Calculated properties

[r2SCAN meta-GGA] Mo₂RuB₂(110) surface (P4/mbm, #127): surface energy = 3.05 J/m2